First-principles data

Ag$_{2}$HgZnCl$_{4}$ (I$\bar{4}$2m), (110) surface
functional: r²SCAN
remark: perhaps lowered by a distortion
surface energy σ: 0.02 J/m2